YCoZn₄ (F-43m) / rSCAN (remark: doubtful: the gap is so narrow that the bands may be inverted) / orientationally averaged effective hole mass (harmonic average): 0.192 m0
Pb4Zn2N2AsP (Pm) / DFT-r2SCAN (remark: doubtful: the gap is so narrow that the bands may be inverted) / electron band mass: 0.34 m0